| Compound | Space group | Case | Theory | Remark | Result |
|---|---|---|---|---|---|
| intermetallic Ca₃RhSn₃ | #12 | (001) surface plane, d_slab = 14.2 Å | PBEsol | - | work function 3.67 eV |
| intermetallic PdCu₂Ag₆ | #71 | - | MACE-MPA-0 (machine-learned potential) | - | V/N 16.4 Å³ per atom |
| intermetallic Pd₄Cu₅ | #71 | neutral vacancy on the palladium sublattice, 27-atom supercell, Cu-rich conditions | r2SCAN+D3(BJ) | - | formation energy E_f 1.46 eV |
| Ta2FeB2 | P4/mbm | P substituting for B, 1 in 12 | PBEsol | doubtful | total magnetic moment per cell 10.56 μB |
| strontium indium tin oxide SrIn₂SnO₆ | #148 | - | MACE-MPA-0 (machine-learned potential) | - | bulk elastic modulus 86 GPa |
| ordered Ba₀.₅Ca₁.₅CoNaN | #69 | - | HSE06 | - | ΔHf 0.05 eV per atom |
| lanthanum iron gallium germanide La₃FeGa₃Ge₂ | #189 | - | PBEsol | - | V/N 21.1 Å³ per atom |
| CoI₂O₆ | #4 | phosphorus replacing oxygen (site 1 of 6), 1/24 substitution | r2SCAN | - | lattice constant a 5.574 angstrom; lattice constant b 5.188 angstrom; lattice parameter c 9.443 angstrom; average nearest-neighbor distance at the 2-coordinate dopant site 2.322 angstrom; atomic volume change ΔΩ/Ω0 3.077 % |
| intermetallic Mo₅Ag | #10 | - | HSE06 | - | D(E) averaged from about 0.2 eV below to about 0.2 eV above EF 0.443 states/eV per atom |
| intermetallic CaIrSn | #129 | (100) surface plane, d_slab = 4.4 Å | r2SCAN | - | γ_surf 0.98 J/m^2 |
| intermetallic Pd₂Au₅Zn | #55 | nickel replacing gold (site 3 of 3), 1/20 substitution | HSE06 | - | D(E) averaged from about 0.4 eV below to about 0.4 eV above EF 0.250 states/eV per atom |
| hexagonal BaTiO₃ | #194 | copper replacing titanium (site 1 of 2), 1/6 substitution | r2SCAN | - | total magnetic moment per cell 1.029 μB; highest spin moment of any atom 0.900 μB |
| barium lanthanum tantalum oxide Ba₂LaTaO₆ | #148 | yttrium replacing tantalum, 1/4 substitution | PBEsol | - | total magnetic moment per cell 1.99 μB; highest spin moment of any atom 0.236 μB |
| scandium molybdenum oxide Sc₂MoO₆ | #136 | (001) surface plane, d_slab = 9.3 Å | HSE06 | - | electron affinity χ 2.23 eV |
| sodium palladium selenide Na₂PdSe₂ | #36 | (100) surface plane, d_slab = 3.7 Å | PBEsol | - | calculated bandgap 1.20 eV |
| NdTe3 | Cmcm | sheet, 2 layers | HSE06+D3(BJ) | doubtful: this k-mesh is coarse for a metal | work function 5.19 eV |
| BaFeTeO₆ | #149 | - | MACE-MPA-0 (machine-learned potential) | - | C44 27.64 GPa; Poisson's ratio (Voigt–Reuss–Hill average) 0.278; vL (polycrystal) 4.772 km/s; transverse acoustic velocity vT in polycrystalline form 2.648 km/s; ΘD (elastic) 349.3 K |
| Cs₂CaCl₂I₂ | #139 | (100) surface plane, d_slab = 5.4 Å | HSE06 | - | γ_surf 0.16 J/m^2 |
| intermetallic NbRu₆Al₅ | #71 | (001) surface plane, d_slab = 6.4 Å | r2SCAN | - | γ_surf 2.43 J/m^2 |
| intermetallic Ti₂W | #139 | (110) surface plane, d_slab = 11.3 Å | r2SCAN+SOC | - | D(E) averaged from about 0.2 eV below to about 0.2 eV above EF 1.569 states/eV per atom |
| Ni6In2N | P4/mmm | neutral H interstitial, 36-atom cell, from the pure elements | r2SCAN | - | formation energy E_f -0.47 eV |
| niobium germanide Nb₂Ge | #140 | hafnium replacing niobium, 1/16 substitution | TM | doubtful: it includes the strain energy of another functional's geometry | energy of substitution -0.43 eV |
| scandium selenide Sc₂Se | #194 | (101̄1) surface plane, d_slab = 8.9 Å | SOGGA | doubtful: it includes the strain energy of another functional's geometry | γ_surf 1.06 J/m^2 |
| SrAg₂SiTe₃Se | #1 | - | SG4 | - | V/N 27.5 Å³ per atom |